First-principles data

Formula  Space group  System  Method  Remark  Result
Bi2O2Te  I4/mmm  (1 0 1) slab, thickness t = 11.4 Å  PBEsol  -  γ_surf 0.51 J m⁻²
YTi2Ga4  I4/mmm  (101) surface, 12.5 Å film  optB88-vdW  -  vacuum work function 4.39 eV
GaAlAsSb  P3m1  substitutional O on the As site (next to 4 Al), 12.5% O substitution  PBE  -  unit-cell parameter a 4.222 Å; c-axis lattice parameter 13.62 Å; average distance from the dopant site to its 4 nearest neighbors 2.331 Å; relative variation of the volume per atom -1.547 %
Sn3Si4  R3m  substitutional Al on the Sn site (site 4 of 6), 16.7% Al substitution  PBE  -  unit-cell parameter a 4.147 Å; c-axis lattice parameter 73.15 Å; average distance from the dopant site to its 4 nearest neighbors 2.488 Å; relative variation of the volume per atom -3.109 %
CoNiGeSi  P21  (1 0 0) slab, thickness t = 13.5 Å  LDA  doubtful: it includes the strain energy of another functional's geometry  γ_surf 1.58 J m⁻²
CoWP  Pnma  (0 1 0) slab, thickness t = 3.8 Å  PBE  -  vacuum work function 4.53 eV
TaNb3P2N2  Pm  -  r2SCAN  -  average DOS within approximately ±0.4 eV of the Fermi level 0.393 states/eV per atom
niningerite (MgS)  -  (0 0 1) slab, thickness t = 5.2 Å  PBEsol  -  mean nearest-neighbour distance 2.516 Å; slab thickness between the outermost nuclei 2.822 Å; minimum distance between any two atoms 2.516 Å